Calculated properties

We ran RPBE on an ordered alloy with Se substituting for 1 of 16 Si atoms in Si (elemental silicon) [Fd-3m] (neutral Si15Se cell of symmetry F-43m, in tension along [111], other stresses relaxed) (remark: the structure may change to another form before the highest stress) and found that its true tensile stress (at 20% tensile strain) is 12.0 GPa.
We ran RPBE on TiN (titanium mononitride) [Fm-3m] (under a constant hydrostatic pressure of 8 GPa, in tension along [111], other stresses relaxed, stress and strain counted from the hydrostatic state) and found that its true tensile stress (at 15% tensile strain) is 57.2 GPa and its true tensile stress (at 17.5% tensile strain) is 65.1 GPa.
When an ordered alloy with Y on 1 of 8 Al sites in AlN [P63mc] (wurtzite structure, neutral Al7YN8 cell of symmetry P3m1, in tension along [0001], other stresses relaxed) is calculated with r2SCAN, the true tensile stress (at 1% tensile strain) is 2.81 GPa, the true tensile stress (at 2.5% tensile strain) is 7.12 GPa, the true tensile stress (at 5% tensile strain) is 14.3 GPa, the true tensile stress (at 7.5% tensile strain) is 21.0 GPa, the true tensile stress (at 10% tensile strain) is 26.8 GPa and the true tensile stress (at 12.5% tensile strain) is 30.1 GPa.
We ran RPBE on SrTiO3 (strontium titanium oxide) [Pm-3m] (cubic perovskite structure, in tension along [111], other stresses relaxed) (remark: in r2SCAN the structure is unstable, or nearly so, even before it's strained) and found that its true tensile stress (at 1% tensile strain) is 2.54 GPa, its true tensile stress (at 2.5% tensile strain) is 6.18 GPa, its true tensile stress (at 5% tensile strain) is 11.9 GPa, its true tensile stress (at 7.5% tensile strain) is 17.0 GPa, its true tensile stress (at 10% tensile strain) is 21.8 GPa and its true tensile stress (at 12.5% tensile strain) is 26.0 GPa.
We ran RPBE on Ta (tantalum metal) [Im-3m] (under a constant hydrostatic pressure of 4 GPa, in tension along [111], other stresses relaxed, stress and strain counted from the hydrostatic state) (remark: past the first instability in r2SCAN) and found that its true tensile stress (at 37.5% tensile strain) is 29.3 GPa and its true tensile stress (at 40% tensile strain) is 28.2 GPa.
We ran RPBE on Rh (metallic rhodium) [Fm-3m] (in uniaxial strain normal to (111), lateral lattice held) (remark: past the first instability in r2SCAN) and found that its true tensile stress (at 12% tensile strain) is 31.9 GPa, its true tensile stress (at 15% tensile strain) is 34.3 GPa, its true tensile stress (at 18% tensile strain) is 35.3 GPa, its true tensile stress (at 21% tensile strain) is 35.5 GPa, its true tensile stress (at 24% tensile strain) is 34.9 GPa and its true tensile stress (at 27% tensile strain) is 33.8 GPa.
When Mo [Im-3m] (in uniaxial strain normal to (100), lateral lattice held) is calculated with r2SCAN (remark: past the first instability in r2SCAN), the true tensile stress (at 30% tensile strain) is 47.2 GPa and the true tensile stress (at 33% tensile strain) is 46.4 GPa.
When WSi2 (tungsten silicide) [I4/mmm] (C11b structure, under a constant hydrostatic pressure of 8 GPa, in tension along [001], other stresses relaxed, stress and strain counted from the hydrostatic state) is calculated with RPBE (remark: past the first instability in r2SCAN), the true tensile stress (at 10% tensile strain) is 34.2 GPa, the true tensile stress (at 12.5% tensile strain) is 37.4 GPa, the true tensile stress (at 15% tensile strain) is 39.2 GPa, the true tensile stress (at 17.5% tensile strain) is 40.1 GPa, the true tensile stress (at 20% tensile strain) is 40.2 GPa and the true tensile stress (at 22.5% tensile strain) is 39.6 GPa.
We ran RPBE on BAs (boron monoarsenide) [F-43m] (in tension along [111], other stresses relaxed) and found that its true tensile stress (at 14.3% tensile strain) is 24.8 GPa, its true tensile stress (at 15% tensile strain) is 24.7 GPa, its true tensile stress (at 16.2% tensile strain) is 24.1 GPa and its true tensile stress (at 17.5% tensile strain) is 22.6 GPa.
When GaAs (gallium(III) arsenide) [F-43m] (in uniaxial strain normal to (100), lateral lattice held) is calculated with PBEsol, the true tensile stress (at 1.2% tensile strain) is 1.29 GPa, the true tensile stress (at 3% tensile strain) is 3.16 GPa, the true tensile stress (at 6% tensile strain) is 6.05 GPa, the true tensile stress (at 9% tensile strain) is 8.65 GPa, the true tensile stress (at 12% tensile strain) is 11.0 GPa and the true tensile stress (at 15% tensile strain) is 13.0 GPa.
When MoSi2 [I4/mmm] (C11b structure, under a constant hydrostatic tension of 2 GPa, in tension along [001], other stresses relaxed, stress and strain counted from the hydrostatic state) is calculated with RPBE, the true tensile stress (at 1% tensile strain) is 4.21 GPa, the true tensile stress (at 2.5% tensile strain) is 9.84 GPa, the true tensile stress (at 5% tensile strain) is 17.4 GPa and the true tensile stress (at 7.5% tensile strain) is 22.8 GPa.
We ran r2SCAN on SiO2 [P3121] (α-quartz structure, in uniaxial strain normal to (10-10), lateral lattice held) and found that its true tensile stress (at 27% tensile strain) is 43.3 GPa, its true tensile stress (at 30% tensile strain) is 47.4 GPa, its true tensile stress (at 33% tensile strain) is 51.0 GPa, its true tensile stress (at 36% tensile strain) is 53.9 GPa and its true tensile stress (at 36.8% tensile strain) is 54.2 GPa.
When InSb (indium(III) antimonide) [F-43m] (in tension along [100], other stresses relaxed) is calculated with RPBE, the true tensile stress (at 30% tensile strain) is 7.85 GPa and the true tensile stress (at 32.5% tensile strain) is 7.63 GPa.
When CaF2 [Fm-3m] (fluorite-type structure, in tension along [100], other stresses relaxed) is calculated with PBEsol (remark: past the first instability in r2SCAN), the true tensile stress (at 27.5% tensile strain) is 31.6 GPa, the true tensile stress (at 30% tensile strain) is 33.4 GPa, the true tensile stress (at 32.5% tensile strain) is 34.9 GPa, the true tensile stress (at 35% tensile strain) is 36.2 GPa, the true tensile stress (at 37.5% tensile strain) is 37.4 GPa and the true tensile stress (at 40% tensile strain) is 38.3 GPa.
When BaTiO3 (barium titanium oxide) [P4mm] (tetragonal perovskite structure, in tension along [110], other stresses relaxed) is calculated with r2SCAN (remark: in r2SCAN the structure is unstable, or nearly so, even before it's strained), the true tensile stress (at 45% tensile strain) is 51.5 GPa, the true tensile stress (at 47.5% tensile strain) is 51.2 GPa, the true tensile stress (at 50% tensile strain) is 50.9 GPa and the true tensile stress (at 52.5% tensile strain) is 50.2 GPa.
When InAs (indium(III) arsenide) [F-43m] (in tension along [100], other stresses relaxed) is calculated with r2SCAN, the true tensile stress (at 15% tensile strain) is 9.14 GPa, the true tensile stress (at 17.5% tensile strain) is 10.7 GPa, the true tensile stress (at 20% tensile strain) is 12.1 GPa, the true tensile stress (at 22.5% tensile strain) is 13.2 GPa, the true tensile stress (at 25% tensile strain) is 14.2 GPa and the true tensile stress (at 27.5% tensile strain) is 14.9 GPa.
We ran PBEsol on GaN [P63mc] (wurtzite structure, in uniaxial strain normal to (0001), lateral lattice held) and found that its true tensile stress (at 15% tensile strain) is 31.6 GPa and its true tensile stress (at 18% tensile strain) is 25.2 GPa.
When CoSi2 (cobalt disilicide) [Fm-3m] (fluorite-type structure, in tension along [100], other stresses relaxed) is calculated with RPBE, the true tensile stress (at 1% tensile strain) is 1.11 GPa, the true tensile stress (at 2.5% tensile strain) is 2.62 GPa, the true tensile stress (at 5% tensile strain) is 4.90 GPa, the true tensile stress (at 7.5% tensile strain) is 7.03 GPa, the true tensile stress (at 10% tensile strain) is 8.98 GPa and the true tensile stress (at 12.5% tensile strain) is 10.8 GPa.
We ran RPBE on Al [Fm-3m] (in tension along [100], other stresses relaxed) and found that its true tensile stress (at 15% tensile strain) is 7.97 GPa and its true tensile stress (at 17.5% tensile strain) is 8.82 GPa.
We ran PBEsol on NiAl (nickel monoaluminide) [Pm-3m] (in uniaxial strain normal to (100), lateral lattice held) (remark: past the first instability in r2SCAN) and found that its true tensile stress (at 21% tensile strain) is 24.8 GPa, its true tensile stress (at 24% tensile strain) is 26.5 GPa, its true tensile stress (at 27% tensile strain) is 27.9 GPa, its true tensile stress (at 30% tensile strain) is 29.2 GPa, its true tensile stress (at 33% tensile strain) is 30.2 GPa and its true tensile stress (at 36% tensile strain) is 31.0 GPa.
We ran PBEsol on Ir (iridium) [Fm-3m] (under a constant hydrostatic pressure of 4 GPa, in tension along [100], other stresses relaxed, stress and strain counted from the hydrostatic state) (remark: past the first instability in r2SCAN) and found that its true tensile stress (at 12.5% tensile strain) is 46.8 GPa, its true tensile stress (at 15% tensile strain) is 50.5 GPa, its true tensile stress (at 17.5% tensile strain) is 53.2 GPa, its true tensile stress (at 20% tensile strain) is 54.8 GPa, its true tensile stress (at 22.5% tensile strain) is 55.5 GPa and its true tensile stress (at 25% tensile strain) is 55.9 GPa.
We ran PBEsol on TaN [P-6m2] (WC-type structure, under a constant hydrostatic tension of 2 GPa, in tension along [0001], other stresses relaxed, stress and strain counted from the hydrostatic state) and found that its true tensile stress (at 1% tensile strain) is 7.67 GPa, its true tensile stress (at 2.5% tensile strain) is 18.5 GPa, its true tensile stress (at 5% tensile strain) is 34.9 GPa, its true tensile stress (at 7.5% tensile strain) is 49.5 GPa, its true tensile stress (at 10% tensile strain) is 62.5 GPa and its true tensile stress (at 12.5% tensile strain) is 73.9 GPa.
When LiNbO3 (LN) [R3c] (LiNbO3-type structure, in uniaxial strain normal to (11-20), lateral lattice held) is calculated with RPBE, the true tensile stress (at 1.2% tensile strain) is 1.81 GPa, the true tensile stress (at 3% tensile strain) is 4.04 GPa, the true tensile stress (at 4.5% tensile strain) is 5.17 GPa, the true tensile stress (at 5.2% tensile strain) is 5.38 GPa, the true tensile stress (at 6% tensile strain) is 5.30 GPa and the true tensile stress (at 9% tensile strain) is 4.95 GPa.
We ran PBEsol on an ordered alloy with Ti substituting for 1 of 16 Ge atoms in Ge (germanium) [Fd-3m] (neutral Ge15Ti cell of symmetry F-43m, in tension along [111], other stresses relaxed) and found that its true tensile stress (at 15% tensile strain) is 11.0 GPa, its true tensile stress (at 17.5% tensile strain) is 11.6 GPa, its true tensile stress (at 18.8% tensile strain) is 11.7 GPa, its true tensile stress (at 20% tensile strain) is 11.6 GPa, its true tensile stress (at 21.2% tensile strain) is 11.4 GPa and its true tensile stress (at 22.5% tensile strain) is 11.2 GPa.